First-principles data

When GaInS2 (R3m) is calculated with r2SCAN, the formation energy from the elements is -0.51 eV atom⁻¹.